DFT results

Compound & System & Theory & Remark & Result \\
\hline
non-crystalline InGaZnO$_{4}$ & Ga atom (bonded to 4 O; 3.13 Å from the defect) at interstitial H (charge -1; as H on metal; nearest metals Ga at 1.6 Å, Ga at 2.6 Å, In at 2.7 Å, Zn at 2.9 Å and Ga at 3.0 Å) & r²SCAN & such values missed their lab check; a learned potential made the glass; usually not the lowest form at this charge & nuclear quadrupole coupling constant C_Q of ⁷¹Ga 20.6 MHz; quadrupolar asymmetry 0.57 \\
amorphous Ga2O3 & Ga atom (bonded to 5 O; 3.36 Å from the defect) at an O vacancy holding two H (charge 0; as two H on metals; the missing O was bonded to 4 Ga; nearest metals Ga at 1.8 Å, Ga at 2.1 Å, Ga at 2.2 Å, Ga at 2.3 Å and Ga at 3.2 Å) & LAK on r2SCAN geometries & such values missed their lab check; a learned potential made the glass & nuclear quadrupole coupling constant C_Q of ⁷¹Ga -15.6 MHz \\